Calculations on Pd7In (I4/mmm, tetragonal) with DFT (r2SCAN) yield an Im ε_inter at ħω = 3 eV of 10 and an Im ε_inter at ħω = 5 eV of 5.3.
With DFT (r2SCAN), we obtain for Zr5Ru3 (P4/mmm, tetragonal) (remark: metallic, and in good metals electrons carry most of the heat) a bulk modulus divided by modulus of rigidity of 2.18, a speed of longitudinal sound waves of 5.43 km/s, a S-wave velocity V_S of 2.90 km/s, a Debye velocity of 3.24 km/s, a Debye characteristic temperature of 364 K and a minimum phonon thermal conductivity of 0.89 W m⁻¹ K⁻¹.
With DFT (r2SCAN), we obtain for InHf4N3 (P6_3/mmc, hexagonal) a reflectance at a wavelength of 450 nm of 61 %, a reflectance at a wavelength of 550 nm of 63 %, a reflectance at a wavelength of 633 nm of 62 % and a reflectance at a wavelength of 650 nm of 62 %.
With r²SCAN+U, we obtain for NbVO4 (P21/c) an E_f of -2.82 eV/atom.
With r²SCAN+U shifted to the HSE06 gap, we obtain for NaLi3CrSbO6 (C2, monoclinic) an index of refraction at 589 nm for light polarized perpendicular to the ab-plane of 1.82, a n(589 nm) at 10° from the a axis of 1.90 and a n(589 nm, E nearly ⊥ ac) of 1.90.
Calculations on Mn2Al3 (P-1) with DFT (r2SCAN) yield a ⟨q_Bader⟩(Mn) of -0.60 e and a ⟨q_Bader⟩(Al) of 0.40 e.
Calculations on Ca8Au2Ga (Cm, monoclinic) with DFT (r2SCAN) yield a N(E_F) of 0.56 per eV per atom.
Calculations on Cs2Y2USe6 (C2/m, monoclinic) with r²SCAN+rVV10 yield a net magnetic moment μ of 0.00 μB/atom.
Calculations on KNa3Br4 (Cmmm) with hybrid DFT (HSE06) yield a computed smallest direct band-gap energy E_g,dir of 5.40 eV, a computed E_g^SOC of 5.22 eV and a computed direct band gap with SOC of 5.22 eV.
With DFT (r2SCAN), we obtain for Ba2Ca4N (I4/mmm, tetragonal) a plasma frequency ω_p of 1.33 eV, a √⟨v_F²⟩ of 2.21 ×10⁵ m/s, a product of electrical resistivity ρ and carrier mean free path λ of 64.8 ×10⁻¹⁶ Ω m², a minimum plasma frequency of 0.38 eV, a max. plasma freq. of 1.61 eV and a ρ_0λ along the best axis of 45.2 ×10⁻¹⁶ Ω m².
Calculations on Na4Ge2Te5 (P-1, triclinic) with r²SCAN+rVV10 yield a splitting of the top two valence bands of 0.10 eV.
Calculations on Sc6As3PS2 (C2/m) with DFT (r2SCAN) yield a ⟨q_Bader⟩(Sc) of 1.68 e, a ⟨q_Bader⟩(As) of -1.73 e, a ⟨q_Bader⟩(P) of -1.85 e and a ⟨q_Bader⟩(S) of -1.51 e.